Calculated properties

Calculations on B20 NiSi (001) (P2<sub>1</sub>3, no. 198) (9.0 Å thick film) with WC (remark: doubtful: it includes the strain energy of another functional's geometry) yield an E<sub>surf</sub> of 1.09 J/m².
With r2SCAN, we obtain for a neutral monovacancy in A7 Sb (32-atom supercell, elemental reference states) (remark: doubtful: it includes the strain energy of another functional's geometry) a ΔE<sub>f</sub> of 1.58 eV. As measured, Sb (rhombohedral, R-3m) has a vacancy formation energy of 1.4 eV.
Calculations on rhombohedral C1 N3 Ti4 (R-3m, no. 166) with optB86b-vdW yield a mean density of states in a window of roughly ±0.4 eV centred on E<sub>F</sub> of 0.380 states/eV per atom.
With MACE-MPA-0 (machine-learned potential), we obtain for a neutral N monovacancy (next to 1 In and 3 Sc) in trigonal Al2 In3 N6 Sc1 (P3m1, no. 156) (36-atom supercell, elemental reference states) a ΔE<sub>f</sub> of 3.08 eV.